La3Rh9P2 in P-3m1, no. 164, V_P^× defect, 28-atom supercell, elemental reference states by DFT-HSE06 (remark: doubtful: it includes the strain energy of another functional's geometry) -> formation enthalpy 4.74 eV
Ba2AuP in R-3m, no. 166, Ba_i^× defect, 28-atom supercell, elemental reference states by DFT-PBEsol (remark: doubtful) -> formation enthalpy 0.05 eV